DFT results

Within PBEsol ΔSCF on r2SCAN+rVV10 geometries, an O atom (in a molecule with no bond to the surface; bonded to C and Si; one of 2 alike) of intact adsorbed (3-aminopropyl)triethoxysilane on hydroxylated α-cristobalite SiO2(101) (single silanols, 4.9 OH/nm²) (coverage 0.61 per nm²) (remark: its lab check passed, but had no case like this) is found to have an E_B(O 1s) (adsorbate-free surface E_vac = 0, calibrated to one experimental line) of 537.52 eV and an O 1s binding energy shift relative to the substrate peak of -0.42 eV.